Within SCAN, Au2In3Sb (#160) (-1.5% biaxial strain parallel to (0001)) is found to have an electronic DOS in a window of about ±0.2 eV centered on the Fermi energy of 0.337 states/eV per atom.
tantalum digermanide (#180) was studied in r2SCAN+SOC, where its electronic DOS in a window of about ±0.2 eV centered on the Fermi energy equals 0.343 states/eV per atom.
silicon carbide (#44) was studied in GFN1-xTB (tight binding), where its electronic DOS in a window of about ±0.2 eV centered on the Fermi energy equals 0.130 states/eV per atom.
Within PBE+D3(BJ), TaZrSe4 (P2/m) is found to have an electronic DOS in a window of about ±0.2 eV centered on the Fermi energy of 0.370 states/eV per atom.